Calculated properties

Sr2Sc2Bi2S in I4/mmm, tetragonal, (100)-oriented surface, 7.3 Å film; HSE; E_vac − EF 3.02 eV
Nb3B4 in Immm, orthorhombic, (100)-oriented surface, 6.3 Å film; HSE; E_vac − EF 4.12 eV; vs experimental value: Nb3B4 (Immm): work function 3.89 eV (298 K)
TaCu2Al in P4mm, tetragonal, (110)-oriented surface, 8.0 Å film; HISS; E_vac − EF 4.40 eV
CaNbRh2, film with its surfaces parallel to the (110) planes, about 9 Å thick (on the ordered crystal's own axes), with Sr for the outermost Ca; rev-vdW-DF2; E_vac − EF 3.25 eV
Sc3BiTe2 in Immm, orthorhombic, (001)-oriented surface, 6.2 Å film; vdW-DF3-opt2; E_vac − EF 3.43 eV
FeCoNi3 in I4mm, (110) surface, 6.9 Å film; GGA-PBEsol; E_vac − EF 4.84 eV
Hf2ZrNi in P4/mmm, tetragonal, (110)-oriented surface, 11.2 Å film; HSE12; E_vac − EF 3.65 eV
CaMg4Ag2 in P4_2/mnm, tetragonal, (001)-oriented surface, 9.1 Å film; GGA-PBEsol; E_vac − EF 3.56 eV
Hf5C4N in I4/m, (001) surface, 6.9 Å film; r2SCAN+SOC; E_vac − EF 3.31 eV
B8 aluminium phosphide, (10-10)-oriented surface, 18.6 Å film; LDA; E_vac − EF 5.76 eV
Fe3Co4, film with its surfaces parallel to the (001) planes, about 10 Å thick ({100} on the underlying cubic axes), with Pd for the outermost Co; LDA; E_vac − EF 5.28 eV
Sc3RuRh2Ga3 in P-62m, hexagonal, (10-10)-oriented surface, 18.9 Å film; HSE; E_vac − EF 3.83 eV
KBiTe2 in R-3m, rhombohedral, (10-10)-oriented surface, 3.9 Å film; LDA; E_vac − EF 4.51 eV
HfPdSi2 in Pmc21, (010) surface, 7.0 Å film; HSE; E_vac − EF 3.39 eV
Rh5Ge2Si in Pbam, orthorhombic, (100)-oriented surface, 13.4 Å film; EV93; E_vac − EF 3.95 eV
AuHf in P4/nmm, tetragonal, (001)-oriented surface, 12.5 Å film; LDA; E_vac − EF 3.60 eV